First-principles data

| compound | space group | method | result |
|---|---|---|---|
| C24H22CuN4O10S2 | #2 | r2SCAN+rVV10 | calculated lowest direct bandgap 1.65 eV |
| Cu3Li4RbF12 | #204 | DFT (r2SCAN) | reflectivity at 450 nm 7 %; reflectivity at 550 nm 9 %; reflectivity at 633 nm 8 %; reflectivity at 650 nm 8 % |